Computed values

Formula, System, Method, Remark, Result
amorphous HfO2 with 6.7 OH/nm², "reaction O-H* + Hf(OiPr)4 → O-Hf(OiPr)3* + iPrOH (Hf(OiPr)4 = tetraisopropoxohafnium) at a full inhibitor layer of aniline (bound by aniline + OH* → C6H6N* + H2O; 4.2 per nm²), simulation cell cross-section 1.19 nm²", optB88-vdW//r²SCAN+rVV10, "not checked against measurements; a surface atom is drawn up, over an unknown barrier; an unconfirmed saddle; crowded by its periodic images; one patch of a glass that a learned potential made", activation barrier (from the adsorbed state) 1.56 eV
bare TiN(100), "reaction MoO2(acac)2 → C10H13MoO6* + H* (by C-H scission, on the surface's metal atoms; MoO2(acac)2 = bis(acetylacetonato)dioxomolybdenum), 1.78 nm² cell", optB88-vdW//r²SCAN+rVV10, r2SCAN+rVV10 missed its lab check on barriers; crowded by its periodic images; the adsorbed molecule has a nearly broken bond, activation barrier (from the adsorbed state) 1.22 eV
β-Si3N4(0001) functionalized with Si-H (6.0 nm⁻²) and NH (6.0 nm⁻²), "reaction N-H* + Ru(tmm)(CO)3 → N-Ru(CO)3(tmm·H)* (Ru(tmm)(CO)3 = tricarbonyl(trimethylenemethane)ruthenium), simulation cell cross-section 1.50 nm²", r²SCAN+rVV10, this method missed its lab check on barriers, activation barrier (from the adsorbed state) 2.89 eV; transition-state energy (relative to the separated reactants) 2.36 eV
α-cristobalite SiO2(101) with 4.9 OCH3 per nm², "reaction Ru(tmm)(CO)3 → Ru(tmm)(CO)2* + CO (Ru(tmm)(CO)3 = tricarbonyl(trimethylenemethane)ruthenium), 1.63 nm² cell", optB88-vdW//r²SCAN+rVV10, r2SCAN+rVV10 missed its lab check on barriers, activation barrier (from the adsorbed state) 1.75 eV; transition-state energy (relative to the separated reactants) 1.09 eV